When GaS (P63/mmc) is measured, the bulk modulus is 37 GPa.
Q: What does PET-OMAD-S+D3(BJ) (machine-learned potential) give for gallium(II) sulfide in P-3m1?
A: The bulk modulus is 41 GPa.

Task: estimate the PBEsol result for Ag4Al5Ni in P3m1.
Answer: density of states within about 0.2 eV of the Fermi level 0.370 states/eV per atom